Calculated properties

Sr2Fe2O5 (No. 57), [010] axis strained uniaxially by +1.6%; r2SCAN+rVV10; net magnetic moment 1.08 μB/atom